Crystal & Space group & Case & Method & Remark & Result \\
\hline
rock-salt CeTe & - & - & SCAN & doubtful: the cell isn't fully relaxed & magnetic moment 0.71 μB/atom \\
GeC & P3m1, No. 156 & (0001)-plane biaxial strain: -3% & PBEsol & - & E(ε) − E(0) 35.14 meV atom⁻¹; average of the two in-plane principal stresses (tension taken as positive) -16.72 GPa \\
ScGaAl2N4 & P3m1 & - & rSCAN & - & formation energy -1.38 eV per atom \\
In4NPAs2 & Pm & +1.2% uniaxial strain along [010] & PBEsol+D3 & - & E(ε) − E(0) 0.867 meV atom⁻¹; applied uniaxial stress (σ > 0 for tension) 0.970 GPa \\
Cs$_4$HfSnI$_{12}$ & R$\bar{3}$m, No. 166 & - & PBE & - & V/N 48.3 Å³/atom \\
Sc4In2AlN7 & R3m & +0.75% uniaxial strain along [0001] & PET-OMat-S (machine-learned potential) & - & V/N 11.6 Å³/atom \\
TaNbSi2 & R-3m & - & revPBE & doubtful: it includes the strain energy of another functional's geometry & formation energy -0.13 eV per atom \\
GeTiO4 & Cmmm & - & BLYP & - & theoretical band gap 1.17 eV \\
CuSe & P4/nmm, No. 129 & - & r2SCAN & doubtful: it includes the strain energy of another functional's geometry & energy per atom referenced to the P63/mmc structure 73.08 meV atom⁻¹ \\
Ba$_2$CuMoSe$_6$ & I4/m, No. 87 & - & AM05 & - & magnetic moment 0.13 μB/atom \\
Zn$_7$Se$_2$Te$_5$ & R3m, No. 160 & - & PBE & - & a-axis lattice constant 4.289 angstrom; lattice parameter c 73.35 angstrom; density ρ 5.345 g/cm³; average nearest-neighbor distance 2.592 angstrom; shortest Zn–X distance (X in the first shell) 2.486 angstrom; longest center-to-vertex distance in the Zn coordination polyhedron 2.676 angstrom \\
B2 HfOs & - & - & PBE & without LO-TO splitting & highest optical phonon frequency at Γ 150 1/cm \\
MgZnGe$_2$O$_6$ & C2/c, No. 15 & - & SevenNet-l3i5 (machine-learned potential) & without LO-TO splitting & highest optical phonon frequency at Γ 779 1/cm \\
YInN$_2$ & P$\bar{3}$m1, No. 164 & - & PBEsol & - & lowest zone-center optical phonon frequency (negative if imaginary) 62.44 1/cm \\
CaCl2 & R-3m & - & vdW-DF-C09 & - & compression modulus 22 GPa \\
Ga$_3$PAs$_2$ & P3m1, No. 156 & - & PBE & - & elastic stiffness coefficient c$_{33}$ 139.8 GPa; elastic stiffness coefficient c$_{44}$ 39.00 GPa \\